First-principles data

KHgIBr<sub>2</sub> (space group P2<sub>1</sub>/m) / r²SCAN+rVV10 / [101] hole mass 0.73 mₑ / m<sub>h</sub>* along b 1.7 mₑ / hole effective mass at 5° from [10−1] 4.1 mₑ
C2H6N4S (space group P-1) / r²SCAN+rVV10 shifted to the HSE06 gap / static refractive index n(0) 1.73 / high-frequency dielectric constant 2.99 / n(589 nm) 1.76 / birefringence Δn at long wavelengths 0.173 / Δn(589 nm) 0.195 / Abbe number 32